Relaxed structures from a DFT study of an Al vacancy near the interface of pseudomorphic Al0.5Ga0.5N on GaN(0001)

They can include metastable forms and reference structures, such as a clean host or a free molecule. Learned potentials proposed many of the starting structures, and made any amorphous part.

A periodic cell (Al39Ga120N160, charge +4, net moment 1 μB), relaxed in r2SCAN:
319
Lattice="12.7344 0 0 0 11.0283 0 0 0 25.6158" pbc="T T T"
N 3.175 1.826 0.649
N 6.358 1.828 0.725
N 9.54 1.828 0.688
N 12.732 1.827 0.723
N 1.592 4.578 0.664
N 4.761 4.579 0.708
N 7.947 4.584 0.683
N 11.137 4.587 0.733
N 3.178 7.342 0.731
N 6.355 7.339 0.681
N 9.544 7.343 0.729
N 12.727 7.339 0.689
N 1.587 10.104 0.722
N 4.766 10.101 0.681
N 7.951 10.1 0.728
N 11.133 10.098 0.689
Ga 4.759 0.907 1.347
Ga 3.17 3.657 1.346
Ga 1.58 6.415 1.348
Ga 1.593 0.914 1.357
Ga 7.959 0.91 1.364
Ga 11.13 0.905 1.351
Ga 0.001 3.67 1.356
Ga 6.363 3.672 1.359
Ga 9.537 3.664 1.353
Ga 4.773 6.422 1.358
Ga 7.947 6.421 1.35
Ga 11.14 6.428 1.366
Ga 3.18 9.184 1.362
Ga 6.356 9.175 1.351
Ga 9.548 9.183 1.363
Ga 12.721 9.178 1.351
N 1.591 0.915 3.301
N 4.766 0.913 3.294
N 7.954 0.914 3.308
N 11.137 0.913 3.3
N -0.001 3.672 3.302
N 3.177 3.666 3.294
N 6.361 3.671 3.303
N 9.544 3.67 3.302
N 1.586 6.422 3.298
N 4.771 6.424 3.303
N 7.952 6.426 3.3
N 11.14 6.429 3.31
N 3.18 9.185 3.306
N 6.359 9.182 3.299
N 9.547 9.186 3.308
N 12.73 9.184 3.3
Ga 3.178 1.833 3.947
Ga 6.359 1.832 3.941
Ga 9.546 1.833 3.945
Ga 12.729 1.833 3.941
Ga 1.588 4.588 3.946
Ga 4.767 4.587 3.943
Ga 7.953 4.59 3.945
Ga 11.137 4.589 3.941
Ga 3.177 7.344 3.941
Ga 6.361 7.346 3.944
Ga 9.544 7.346 3.943
Ga 12.731 7.347 3.945
Ga 1.585 10.104 3.942
Ga 4.77 10.105 3.944
Ga 7.952 10.102 3.942
Ga 11.138 10.104 3.944
N 0.002 1.836 5.894
N 3.184 1.837 5.898
N 6.366 1.836 5.894
N 9.552 1.835 5.895
N 1.594 4.592 5.897
N 4.773 4.592 5.895
N 7.958 4.592 5.896
N 11.145 4.592 5.894
N 0.003 7.35 5.897
N 3.183 7.349 5.894
N 6.366 7.349 5.895
N 9.551 7.35 5.894
N 1.592 10.109 5.894
N 4.775 10.108 5.894
N 7.959 10.106 5.893
N 11.144 10.107 5.895
Ga 1.595 0.917 6.535
Ga 4.777 0.917 6.534
Ga 7.962 0.917 6.53
Ga 11.147 0.917 6.532
Ga 0.003 3.674 6.535
Ga 3.186 3.674 6.537
Ga 6.368 3.674 6.533
Ga 9.555 3.674 6.531
Ga 1.595 6.43 6.535
Ga 4.777 6.43 6.534
Ga 7.962 6.431 6.53
Ga 11.146 6.431 6.532
Ga 0.003 9.189 6.532
Ga 3.185 9.188 6.531
Ga 6.37 9.188 6.53
Ga 9.554 9.188 6.532
N 1.597 0.922 8.492
N 4.777 0.921 8.489
N 7.964 0.921 8.485
N 11.148 0.921 8.485
N 0.005 3.679 8.493
N 3.186 3.678 8.494
N 6.369 3.679 8.49
N 9.556 3.678 8.484
N 1.595 6.434 8.492
N 4.777 6.434 8.491
N 7.963 6.436 8.482
N 11.147 6.436 8.488
N 0.004 9.193 8.485
N 3.186 9.192 8.486
N 6.37 9.193 8.482
N 9.556 9.193 8.486
Ga 0.001 1.839 9.12
Ga 3.187 1.841 9.123
Ga 6.371 1.838 9.115
Ga 9.556 1.841 9.115
Ga 1.595 4.598 9.125
Ga 4.776 4.597 9.123
Ga 7.965 4.599 9.112
Ga 11.144 4.598 9.119
Ga 0.002 7.358 9.118
Ga 3.184 7.356 9.119
Ga 6.373 7.356 9.113
Ga 9.553 7.355 9.118
Ga 1.593 10.11 9.119
Ga 4.778 10.109 9.115
Ga 7.961 10.111 9.116
Ga 11.147 10.113 9.119
N 0.005 1.842 11.082
N 3.193 1.847 11.092
N 6.376 1.84 11.074
N 9.564 1.844 11.073
N 1.602 4.602 11.096
N 4.777 4.6 11.096
N 7.971 4.603 11.069
N 11.149 4.602 11.081
N 0.008 7.364 11.078
N 3.186 7.362 11.083
N 6.378 7.36 11.07
N 9.556 7.357 11.078
N 1.596 10.114 11.081
N 4.783 10.112 11.072
N 7.965 10.112 11.075
N 11.154 10.117 11.078
Ga 1.595 0.921 11.696
Ga 4.791 0.917 11.698
Ga 7.974 0.922 11.693
Ga 11.149 0.923 11.712
Ga 0.001 3.678 11.698
Ga 3.189 3.68 11.711
Ga 6.387 3.679 11.682
Ga 9.558 3.68 11.703
Ga 1.594 6.448 11.705
Ga 7.967 6.439 11.704
Ga 11.15 6.443 11.698
Ga 4.786 6.452 11.687
Ga 0.007 9.2 11.715
Ga 3.189 9.203 11.703
Ga 6.376 9.196 11.705
Ga 9.56 9.197 11.697
N 6.422 3.7 13.647
N 1.63 0.943 13.663
N 4.767 0.9 13.671
N 8.008 0.944 13.65
N 11.131 0.913 13.691
N 0.033 3.697 13.668
N 9.533 3.666 13.678
N 1.566 6.436 13.688
N 7.939 6.425 13.677
N 4.817 6.478 13.656
N 11.185 6.465 13.661
N 3.216 9.225 13.669
N 6.35 9.181 13.677
N 9.595 9.219 13.657
N 12.72 9.191 13.697
N 3.165 3.667 13.752
Al 3.207 1.798 14.213
Al 9.565 1.847 14.245
Al 1.565 4.627 14.213
Ga 4.836 4.632 14.198
Al 7.981 4.608 14.241
Al 6.389 7.371 14.247
Ga 0.015 1.841 14.274
Ga 6.39 1.839 14.252
Ga 11.143 4.611 14.255
Al 0.002 7.375 14.254
Ga 3.191 7.374 14.259
Ga 9.56 7.367 14.258
Ga 1.601 10.128 14.287
Al 4.793 10.111 14.252
Ga 7.973 10.119 14.258
Al 11.151 10.12 14.254
N 9.539 1.829 16.149
N 7.941 4.588 16.146
N 4.752 10.091 16.146
N 3.189 1.813 16.152
N 6.423 1.869 16.209
N 1.558 4.597 16.169
N 4.832 4.632 16.232
N 11.183 4.629 16.228
N 6.346 7.339 16.152
N 3.218 7.387 16.239
N 9.588 7.381 16.228
N 12.713 7.36 16.164
N 7.999 10.134 16.226
N 11.121 10.102 16.159
N 0.065 1.864 16.271
Ga 3.207 3.681 16.329
N 1.639 10.184 16.291
Ga 4.819 0.909 16.825
Al 7.981 0.926 16.777
Ga 11.143 0.919 16.777
Al 1.649 0.981 16.822
Al 6.405 3.671 16.754
Ga 9.554 3.677 16.766
Al 12.726 3.686 16.773
Ga 7.966 6.438 16.778
Ga 1.59 6.469 16.77
Al 4.79 6.466 16.761
Al 11.149 6.455 16.776
Ga 0.002 9.22 16.792
Al 3.205 9.218 16.793
Ga 6.373 9.199 16.782
Al 9.561 9.202 16.782
N 4.929 0.794 18.702
N 8.033 0.94 18.676
N 9.527 3.65 18.74
N 6.442 3.681 18.665
N 12.721 3.703 18.68
N 1.55 6.45 18.748
N 4.807 6.467 18.674
N 11.181 6.474 18.683
N 3.224 9.214 18.701
N 9.595 9.215 18.685
N 11.116 0.902 18.75
N 7.936 6.402 18.753
N 6.36 9.148 18.751
N 12.722 9.224 18.765
N 1.709 1.057 18.857
Ga 6.385 1.803 19.296
Al 9.544 1.835 19.32
Al 8.007 4.591 19.319
Ga 11.075 4.637 19.328
Ga 3.191 7.372 19.343
Al 6.408 7.375 19.318
Ga 9.552 7.374 19.325
Al 12.696 7.414 19.323
Al 4.802 10.1 19.304
Ga 7.973 10.12 19.31
Al 11.13 10.114 19.332
Ga 12.619 1.893 19.379
Al 1.239 4.784 19.427
Ga 5.117 4.764 19.398
Ga 1.63 10.083 19.384
N 2.548 1.975 19.526
N 2.69 1.881 20.791
N 9.502 1.819 21.211
N 1.512 4.59 21.213
N 4.787 4.583 21.249
N 7.906 4.559 21.207
N 6.319 7.298 21.207
N 12.68 7.32 21.21
N 4.728 10.056 21.211
N 11.089 10.08 21.222
N 6.409 1.849 21.274
N 12.684 1.857 21.303
N 11.153 4.613 21.283
N 3.204 7.359 21.291
N 9.567 7.361 21.285
N 1.596 10.075 21.315
N 7.977 10.117 21.282
Ga 3.133 3.706 21.789
Ga 5.024 0.743 21.922
Al 1.428 0.824 21.863
Al 7.993 0.903 21.867
Ga 11.07 0.888 21.893
Al 6.387 3.65 21.884
Ga 9.526 3.662 21.879
Al 12.679 3.668 21.903
Al 4.764 6.449 21.884
Ga 7.951 6.41 21.872
Al 11.124 6.432 21.875
Ga 1.562 6.468 21.898
Ga 6.384 9.133 21.87
Al 3.175 9.176 21.892
Al 9.54 9.177 21.869
Ga 12.678 9.154 21.89
N 1.617 0.93 23.712
N 3.133 3.618 23.723
N 4.728 0.883 23.785
N 7.983 0.929 23.753
N 11.092 0.886 23.83
N 9.504 3.646 23.822
N 0.018 3.688 23.764
N 6.391 3.686 23.752
N 1.547 6.4 23.823
N 4.798 6.431 23.753
N 7.914 6.401 23.817
N 11.168 6.445 23.758
N 3.209 9.192 23.765
N 6.321 9.153 23.814
N 9.574 9.2 23.757
N 12.685 9.156 23.829
Al 3.16 1.818 24.38
Ga 6.383 1.842 24.416
Al 9.535 1.828 24.419
Ga 12.719 1.832 24.407
Al 1.573 4.576 24.395
Ga 4.768 4.577 24.389
Al 7.949 4.589 24.413
Ga 11.127 4.597 24.414
Ga 3.179 7.337 24.416
Al 6.358 7.331 24.412
Ga 9.545 7.347 24.405
Al 12.713 7.337 24.422
Ga 1.585 10.091 24.404
Al 4.759 10.069 24.42
Ga 7.957 10.098 24.406
Al 11.122 10.092 24.419

A periodic cell (Al39Ga120N160, net moment 1 μB), relaxed in r2SCAN:
319
Lattice="12.7344 0 0 0 11.0283 0 0 0 25.6158" pbc="T T T"
N 0.001 1.841 0.733
N 3.182 1.838 0.672
N 6.369 1.841 0.731
N 9.549 1.839 0.687
N 1.589 4.596 0.685
N 4.778 4.598 0.73
N 7.958 4.596 0.687
N 11.143 4.598 0.734
N 3.185 7.354 0.733
N 6.366 7.353 0.687
N 9.552 7.355 0.732
N 12.732 7.353 0.688
N 1.593 10.111 0.732
N 4.774 10.109 0.685
N 7.961 10.112 0.732
N 11.14 10.11 0.687
Ga 1.6 0.925 1.349
Ga 4.768 0.919 1.336
Ga 11.136 0.917 1.343
Ga 3.178 3.672 1.335
Ga 9.545 3.675 1.344
Ga 1.586 6.431 1.342
Ga 7.954 6.432 1.343
Ga 6.362 9.189 1.342
Ga 12.728 9.189 1.343
Ga 7.964 0.924 1.355
Ga 0.005 3.682 1.354
Ga 6.372 3.681 1.353
Ga 4.781 6.437 1.354
Ga 11.147 6.438 1.356
Ga 3.189 9.194 1.354
Ga 9.555 9.195 1.355
N 1.594 0.921 3.304
N 4.772 0.919 3.296
N 7.96 0.921 3.308
N 11.14 0.919 3.301
N 0.001 3.678 3.307
N 3.181 3.675 3.296
N 6.369 3.678 3.307
N 9.548 3.676 3.301
N 1.589 6.433 3.3
N 4.777 6.435 3.308
N 7.957 6.433 3.301
N 11.144 6.435 3.309
N 3.185 9.192 3.307
N 6.365 9.19 3.3
N 9.552 9.192 3.309
N 12.732 9.19 3.301
Ga 0 1.838 3.935
Ga 3.184 1.84 3.937
Ga 6.365 1.838 3.934
Ga 9.551 1.839 3.94
Ga 1.593 4.596 3.938
Ga 4.773 4.595 3.934
Ga 7.959 4.596 3.939
Ga 11.142 4.595 3.936
Ga 0.001 7.354 3.94
Ga 3.182 7.353 3.935
Ga 6.367 7.354 3.939
Ga 9.549 7.353 3.936
Ga 1.591 10.111 3.935
Ga 4.776 10.112 3.938
Ga 7.957 10.11 3.936
Ga 11.143 10.111 3.94
N -0.001 1.838 5.892
N 3.183 1.838 5.893
N 6.366 1.838 5.892
N 9.55 1.838 5.895
N 1.592 4.595 5.894
N 4.774 4.595 5.891
N 7.958 4.596 5.895
N 11.142 4.595 5.893
N 0 7.353 5.895
N 3.183 7.353 5.892
N 6.367 7.353 5.894
N 9.55 7.352 5.893
N 1.591 10.11 5.892
N 4.775 10.11 5.894
N 7.958 10.109 5.893
N 11.142 10.11 5.895
Ga 1.591 0.919 6.527
Ga 4.775 0.92 6.527
Ga 7.957 0.919 6.527
Ga 11.142 0.92 6.527
Ga -0.001 3.676 6.527
Ga 3.183 3.676 6.527
Ga 6.366 3.676 6.527
Ga 9.55 3.677 6.527
Ga 1.592 6.433 6.527
Ga 4.774 6.433 6.526
Ga 7.958 6.434 6.528
Ga 11.141 6.433 6.527
Ga 0 9.191 6.528
Ga 3.182 9.191 6.527
Ga 6.366 9.191 6.527
Ga 9.549 9.19 6.527
N 1.591 0.918 8.485
N 4.774 0.919 8.482
N 7.957 0.918 8.485
N 11.142 0.919 8.483
N 3.183 3.675 8.482
N 6.366 3.676 8.484
N 9.55 3.676 8.482
N 12.733 3.675 8.485
N 1.591 6.433 8.482
N 4.774 6.432 8.484
N 7.958 6.433 8.482
N 11.141 6.433 8.485
N -0.001 9.19 8.483
N 3.182 9.19 8.485
N 6.366 9.19 8.482
N 9.549 9.19 8.485
Ga 3.184 1.838 9.116
Ga 6.365 1.837 9.119
Ga 9.55 1.839 9.115
Ga 12.732 1.837 9.119
Ga 1.592 4.595 9.116
Ga 4.773 4.594 9.118
Ga 7.959 4.596 9.116
Ga 11.14 4.594 9.118
Ga 0 7.352 9.116
Ga 3.182 7.35 9.118
Ga 6.367 7.352 9.116
Ga 9.548 7.351 9.119
Ga 1.59 10.108 9.119
Ga 4.776 10.11 9.116
Ga 7.957 10.108 9.118
Ga 11.142 10.109 9.115
N 3.185 1.838 11.072
N 6.363 1.836 11.076
N 9.551 1.839 11.07
N 12.731 1.835 11.078
N 1.594 4.595 11.07
N 4.771 4.593 11.076
N 7.96 4.596 11.07
N 11.138 4.593 11.075
N 3.18 7.349 11.075
N 0.001 7.351 11.071
N 6.368 7.352 11.071
N 9.547 7.35 11.077
N 1.588 10.107 11.078
N 4.777 10.11 11.071
N 7.955 10.107 11.076
N 11.143 10.109 11.07
Ga 1.593 0.919 11.705
Ga 4.772 0.917 11.715
Ga 7.959 0.919 11.703
Ga 11.138 0.916 11.712
Ga 0 3.678 11.701
Ga 3.181 3.674 11.715
Ga 6.368 3.677 11.703
Ga 9.547 3.675 11.714
Ga 1.589 6.431 11.715
Ga 4.775 6.433 11.705
Ga 7.956 6.431 11.715
Ga 11.142 6.433 11.704
Ga 3.185 9.188 11.701
Ga 6.364 9.188 11.714
Ga 9.55 9.19 11.705
Ga 12.729 9.187 11.712
N 1.623 0.936 13.662
N 4.743 0.9 13.683
N 7.99 0.936 13.655
N 11.108 0.899 13.677
N 0.03 3.696 13.652
N 3.152 3.656 13.681
N 6.399 3.696 13.653
N 9.519 3.658 13.68
N 1.56 6.413 13.681
N 4.806 6.45 13.657
N 7.927 6.415 13.681
N 11.172 6.451 13.657
N 3.216 9.203 13.653
N 6.336 9.171 13.68
N 9.581 9.208 13.658
N 12.699 9.169 13.678
Al 3.185 1.84 14.263
Ga 6.37 1.841 14.271
Al 9.549 1.838 14.261
Ga 12.728 1.842 14.262
Al 1.592 4.593 14.265
Ga 4.777 4.594 14.279
Al 7.959 4.595 14.262
Ga 11.143 4.596 14.275
Al -0.001 7.349 14.263
Ga 3.185 7.348 14.278
Al 6.366 7.35 14.263
Ga 9.551 7.353 14.276
Ga 1.592 10.1 14.262
Al 4.774 10.105 14.259
Ga 7.958 10.11 14.276
Al 11.141 10.108 14.262
N 3.151 1.818 16.171
N 9.517 1.82 16.156
N 0.022 1.86 16.218
N 6.4 1.861 16.224
N 1.555 4.571 16.154
N 4.811 4.609 16.228
N 7.929 4.578 16.157
N 11.171 4.613 16.234
N 6.335 7.332 16.157
N 12.7 7.33 16.158
N 3.212 7.363 16.237
N 9.58 7.372 16.234
N 1.622 10.114 16.218
N 4.739 10.083 16.152
N 7.986 10.128 16.236
N 11.11 10.091 16.159
Al 1.592 0.918 16.741
Ga 4.763 0.919 16.791
Al 7.96 0.924 16.798
Ga 11.132 0.917 16.8
Al 0.005 3.681 16.797
Ga 3.178 3.665 16.842
Al 6.372 3.681 16.797
Ga 9.542 3.672 16.803
Ga 1.582 6.418 16.809
Al 4.781 6.429 16.804
Ga 7.951 6.429 16.803
Al 11.145 6.436 16.798
Al 3.188 9.186 16.796
Ga 6.356 9.183 16.804
Al 9.553 9.194 16.8
Ga 12.725 9.181 16.8
N 1.363 0.784 18.611
N 4.98 0.766 18.694
N 8.012 0.942 18.693
N 0.026 3.703 18.695
N 6.414 3.706 18.694
N 3.155 3.855 18.731
N 4.827 6.471 18.697
N 11.17 6.454 18.694
N 3.217 9.199 18.696
N 9.585 9.213 18.695
N 11.095 0.903 18.762
N 9.52 3.661 18.765
N 1.541 6.431 18.769
N 7.935 6.414 18.764
N 6.351 9.156 18.765
N 12.687 9.159 18.763
Al 9.545 1.844 19.337
Ga 6.405 1.873 19.348
Al 1.578 4.599 19.347
Ga 4.788 4.598 19.34
Al 7.96 4.598 19.336
Ga 11.143 4.606 19.337
Ga 3.192 7.334 19.333
Al 6.374 7.342 19.338
Al 12.716 7.345 19.338
Ga 9.557 7.361 19.336
Ga 7.967 10.119 19.334
Al 11.134 10.11 19.334
Ga 12.699 1.878 19.36
Ga 1.6 10.051 19.361
Al 4.774 10.051 19.356
N 9.516 1.822 21.23
N 1.544 4.585 21.238
N 7.926 4.577 21.23
N 6.338 7.333 21.232
N 12.692 7.333 21.231
N 4.74 10.076 21.237
N 11.105 10.092 21.228
N 0.02 1.862 21.305
N 6.41 1.864 21.301
N 4.819 4.624 21.303
N 11.172 4.616 21.301
N 3.214 7.37 21.299
N 9.582 7.373 21.299
N 1.619 10.116 21.305
N 7.991 10.132 21.298
N 3.151 1.821 21.439
Ga 4.793 0.905 21.849
Ga 3.179 3.701 21.843
Al 1.564 0.905 21.866
Al 7.968 0.924 21.872
Ga 11.124 0.914 21.874
Al 0.003 3.686 21.879
Al 6.373 3.686 21.875
Ga 9.541 3.675 21.872
Ga 1.579 6.434 21.871
Al 4.784 6.441 21.87
Ga 7.953 6.429 21.871
Al 11.143 6.437 21.873
Al 3.188 9.188 21.88
Ga 6.367 9.182 21.873
Al 9.554 9.195 21.869
Ga 12.714 9.18 21.875
N 1.617 0.935 23.766
N 4.75 0.896 23.825
N 7.997 0.942 23.765
N 11.106 0.9 23.83
N 0.033 3.699 23.77
N 3.15 3.669 23.826
N 6.405 3.7 23.768
N 9.516 3.658 23.83
N 1.555 6.419 23.83
N 7.926 6.415 23.829
N 4.813 6.46 23.766
N 11.177 6.456 23.767
N 3.219 9.211 23.77
N 6.336 9.171 23.83
N 9.587 9.213 23.764
N 12.697 9.171 23.83
Ga 0 1.845 24.399
Al 3.182 1.841 24.38
Ga 6.375 1.844 24.395
Al 9.547 1.839 24.407
Al 1.589 4.598 24.402
Ga 4.781 4.602 24.393
Al 7.957 4.596 24.406
Ga 11.145 4.601 24.399
Ga 3.189 7.354 24.398
Al 6.366 7.352 24.405
Ga 9.555 7.357 24.397
Al 12.729 7.351 24.407
Ga 1.595 10.109 24.399
Al 4.775 10.107 24.403
Ga 7.965 10.114 24.397
Al 11.138 10.109 24.406

A periodic cell (Al39Ga120N160, charge +4, net moment 1 μB), relaxed in r2SCAN:
319
Lattice="12.7344 0 0 0 11.0283 0 0 0 25.6158" pbc="T T T"
N 0.026 1.833 0.709
N 3.195 1.836 0.652
N 6.381 1.835 0.729
N 9.568 1.835 0.688
N 1.606 4.591 0.685
N 4.788 4.593 0.737
N 7.973 4.591 0.69
N 11.161 4.593 0.731
N 0.014 7.35 0.688
N 6.377 7.347 0.691
N 3.197 7.351 0.735
N 9.567 7.351 0.733
N 1.608 10.118 0.711
N 4.787 10.11 0.68
N 7.976 10.107 0.736
N 11.156 10.107 0.686
Ga 1.615 0.923 1.367
Ga 4.782 0.915 1.356
Ga 7.981 0.919 1.373
Ga 11.155 0.913 1.357
Ga 0.017 3.672 1.37
Ga 3.19 3.666 1.36
Ga 6.391 3.676 1.376
Ga 9.56 3.67 1.363
Ga 1.598 6.43 1.367
Ga 4.794 6.438 1.38
Ga 7.968 6.428 1.363
Ga 11.161 6.435 1.374
Ga 0.009 9.189 1.356
Ga 3.201 9.196 1.367
Ga 6.375 9.185 1.361
Ga 9.571 9.19 1.375
N 1.604 0.92 3.306
N 4.778 0.919 3.3
N 7.968 0.92 3.312
N 11.153 0.918 3.302
N 0.011 3.673 3.309
N 3.188 3.671 3.301
N 6.375 3.676 3.313
N 9.558 3.674 3.307
N 1.597 6.429 3.308
N 4.783 6.433 3.316
N 7.965 6.432 3.306
N 11.153 6.433 3.313
N 0.009 9.191 3.301
N 3.191 9.192 3.307
N 6.371 9.19 3.305
N 9.562 9.191 3.314
Ga 6.373 1.836 3.948
Ga 4.78 4.593 3.949
Ga 11.15 4.593 3.948
Ga 3.189 7.353 3.949
Ga 9.557 7.351 3.948
Ga 1.599 10.11 3.949
Ga 7.965 10.108 3.947
Ga 0.008 1.836 3.95
Ga 3.192 1.837 3.955
Ga 9.561 1.837 3.95
Ga 1.599 4.592 3.953
Ga 7.967 4.595 3.951
Ga 0.008 7.354 3.951
Ga 6.375 7.353 3.952
Ga 4.782 10.11 3.951
Ga 11.153 10.11 3.951
N 0.003 1.837 5.903
N 3.183 1.838 5.906
N 6.365 1.837 5.9
N 9.554 1.837 5.901
N 1.594 4.593 5.904
N 4.774 4.594 5.901
N 7.96 4.595 5.9
N 11.146 4.594 5.9
N 0.002 7.355 5.902
N 3.184 7.355 5.901
N 6.368 7.353 5.901
N 9.551 7.352 5.899
N 1.593 10.112 5.902
N 4.775 10.111 5.903
N 7.959 10.109 5.897
N 11.146 10.111 5.904
Ga 1.592 0.919 6.539
Ga 4.775 0.92 6.536
Ga 7.959 0.918 6.528
Ga 11.144 0.92 6.535
Ga 0 3.674 6.535
Ga 3.185 3.675 6.537
Ga 6.368 3.676 6.529
Ga 9.551 3.676 6.529
Ga 1.593 6.434 6.528
Ga 4.776 6.434 6.529
Ga 7.959 6.433 6.53
Ga 11.142 6.434 6.528
Ga 0.002 9.193 6.535
Ga 3.183 9.192 6.535
Ga 6.368 9.191 6.529
Ga 9.55 9.19 6.528
N 1.586 0.92 8.508
N 4.766 0.923 8.499
N 7.952 0.919 8.489
N 11.139 0.923 8.498
N 3.179 3.673 8.5
N 6.362 3.677 8.489
N 9.543 3.678 8.486
N 12.728 3.673 8.501
N 1.587 6.434 8.486
N 4.77 6.435 8.49
N 7.953 6.434 8.487
N 11.136 6.435 8.488
N 3.175 9.194 8.501
N 6.362 9.192 8.487
N 9.543 9.192 8.489
N 12.733 9.194 8.498
Ga 3.177 1.838 9.125
Ga 6.362 1.841 9.11
Ga 9.54 1.842 9.107
Ga 12.728 1.837 9.124
Ga 1.587 4.599 9.106
Ga 4.773 4.597 9.11
Ga 7.953 4.598 9.109
Ga 11.13 4.597 9.107
Ga 3.178 7.351 9.108
Ga 6.364 7.355 9.109
Ga 9.542 7.353 9.109
Ga 12.728 7.351 9.104
Ga 1.585 10.112 9.126
Ga 4.774 10.11 9.109
Ga 7.951 10.111 9.112
Ga 11.133 10.11 9.106
N 3.166 1.838 11.119
N 6.353 1.841 11.079
N 9.533 1.843 11.073
N 12.724 1.834 11.12
N 1.582 4.604 11.072
N 4.768 4.597 11.079
N 7.947 4.598 11.075
N 11.122 4.597 11.075
N 3.172 7.351 11.078
N 6.36 7.358 11.075
N 9.534 7.353 11.077
N 12.723 7.352 11.07
N 1.579 10.117 11.122
N 4.771 10.112 11.076
N 7.943 10.113 11.082
N 11.127 10.11 11.073
Ga 1.579 0.923 11.712
Ga 4.777 0.913 11.694
Ga 7.942 0.922 11.692
Ga 11.107 0.913 11.685
Ga 3.174 3.696 11.688
Ga 6.36 3.677 11.692
Ga 9.532 3.678 11.698
Ga 12.719 3.698 11.671
Ga 1.578 6.441 11.693
Ga 4.772 6.438 11.684
Ga 7.945 6.433 11.699
Ga 11.125 6.437 11.682
Ga 3.191 9.184 11.681
Ga 6.357 9.19 11.704
Ga 9.532 9.19 11.687
Ga 12.704 9.182 11.684
N 0.006 3.723 13.642
N 4.742 0.9 13.68
N 7.96 0.94 13.666
N 11.064 0.898 13.673
N 3.144 3.688 13.671
N 6.385 3.687 13.665
N 9.5 3.659 13.682
N 1.546 6.427 13.676
N 7.911 6.416 13.68
N 4.801 6.458 13.652
N 11.149 6.457 13.651
N 3.222 9.198 13.657
N 6.319 9.179 13.69
N 9.559 9.211 13.654
N 12.669 9.162 13.671
N 1.601 0.941 13.857
Al 9.508 1.845 14.245
Al 3.242 1.892 14.191
Ga 12.62 1.896 14.184
Al 1.574 4.613 14.226
Ga 4.781 4.614 14.244
Al 7.942 4.6 14.246
Ga 11.106 4.613 14.247
Ga 3.181 7.337 14.248
Al 12.708 7.341 14.235
Al 6.36 7.359 14.242
Ga 9.528 7.357 14.249
Ga 1.576 10.008 14.19
Al 11.111 10.106 14.236
Ga 6.353 1.839 14.272
Al 4.771 10.116 14.255
Ga 7.943 10.112 14.256
Al 1.561 0.925 16.064
N 3.152 1.859 16.135
N 1.533 4.586 16.134
N 12.682 7.338 16.146
N 11.092 10.095 16.148
N 9.481 1.82 16.158
N 12.715 1.871 16.212
N 4.799 4.622 16.218
N 7.905 4.574 16.156
N 11.15 4.616 16.223
N 6.324 7.344 16.15
N 3.201 7.371 16.228
N 9.562 7.375 16.222
N 1.606 10.11 16.222
N 4.72 10.115 16.185
N 7.973 10.132 16.232
N 6.339 1.843 16.278
Ga 11.096 0.912 16.747
Ga 3.16 3.7 16.729
Al 12.717 3.693 16.745
Ga 12.698 9.186 16.748
Ga 4.696 0.929 16.801
Al 7.926 0.916 16.785
Al 6.354 3.681 16.78
Ga 9.521 3.676 16.773
Ga 1.565 6.44 16.76
Al 4.777 6.444 16.764
Ga 7.94 6.431 16.774
Al 11.12 6.44 16.76
Al 3.177 9.188 16.761
Ga 6.357 9.189 16.773
Al 9.533 9.191 16.775
N 7.941 0.934 18.693
N 11.075 0.897 18.731
N 0.02 3.715 18.661
N 6.397 3.69 18.693
N 9.507 3.651 18.75
N 3.152 3.975 18.654
N 1.533 6.442 18.744
N 7.928 6.412 18.746
N 4.831 6.471 18.674
N 11.153 6.46 18.667
N 3.228 9.182 18.676
N 6.34 9.177 18.747
N 9.581 9.219 18.68
N 12.683 9.172 18.732
N 4.611 0.917 18.919
Al 9.482 1.84 19.32
Al 1.531 4.643 19.323
Ga 4.838 4.634 19.323
Al 7.959 4.603 19.326
Ga 11.087 4.644 19.323
Ga 3.206 7.286 19.321
Al 12.685 7.324 19.313
Al 6.391 7.351 19.32
Ga 9.54 7.367 19.324
Ga 7.968 10.11 19.336
Al 11.117 10.104 19.328
Ga 6.401 1.887 19.389
Ga 12.417 2.029 19.398
Ga 1.603 9.753 19.409
Al 4.788 9.993 19.369
N 3.38 1.213 19.526
N 3.314 1.399 20.784
N 9.545 1.813 21.206
N 0.063 1.853 21.235
N 1.56 4.572 21.204
N 7.94 4.568 21.215
N 6.365 7.322 21.208
N 12.695 7.327 21.201
N 4.781 10.024 21.231
N 11.118 10.084 21.21
N 6.457 1.862 21.315
N 4.843 4.622 21.279
N 11.192 4.603 21.274
N 3.228 7.352 21.279
N 9.595 7.364 21.281
N 1.628 10.078 21.265
N 8.011 10.124 21.29
Al 1.567 0.857 21.786
Ga 4.935 0.824 21.883
Al 8.016 0.908 21.891
Ga 11.118 0.882 21.891
Al 0.012 3.693 21.892
Al 6.414 3.681 21.901
Ga 9.553 3.666 21.879
Ga 7.977 6.416 21.88
Al 11.144 6.427 21.877
Ga 1.569 6.476 21.884
Al 4.828 6.473 21.881
Ga 6.42 9.148 21.895
Al 3.23 9.158 21.902
Al 9.564 9.178 21.877
Ga 12.687 9.157 21.898
Ga 3.198 3.995 21.953
N 1.675 0.947 23.652
N 4.761 0.895 23.786
N 8.022 0.935 23.765
N 11.138 0.897 23.814
N 0.053 3.69 23.752
N 3.167 3.656 23.797
N 6.424 3.696 23.77
N 9.536 3.651 23.818
N 1.571 6.407 23.815
N 7.943 6.409 23.822
N 11.197 6.449 23.755
N 4.828 6.451 23.756
N 3.237 9.201 23.761
N 6.355 9.164 23.828
N 9.608 9.208 23.757
N 12.719 9.169 23.82
Ga 0.035 1.836 24.396
Al 3.205 1.824 24.389
Ga 6.407 1.842 24.42
Al 9.569 1.837 24.426
Al 1.58 4.596 24.434
Ga 4.832 4.608 24.438
Al 7.982 4.595 24.426
Ga 11.156 4.598 24.417
Al 0.005 7.345 24.427
Ga 3.206 7.345 24.426
Al 6.389 7.346 24.428
Ga 9.572 7.353 24.416
Ga 1.62 10.111 24.398
Al 4.794 10.093 24.421
Ga 7.99 10.107 24.423
Al 11.152 10.101 24.425
